DFT results

With DFT (r2SCAN), we obtain for KHf2AsSe3 (No. 2) a ρ of 5.71 g/cm3, a formation energy ΔEcp relative to the most competing phases of -74 meV/atom and a crystal binding energy relative to isolated atoms of 4.87 eV/atom.
With r2SCAN0, we obtain for Rb2ThF6 (No. 189) a computed smallest direct band-gap energy Eg,dir of 10.08 eV, a ρ of 5.56 g/cm3 and a formation energy ΔEcp relative to the most competing phases of -27 meV/atom.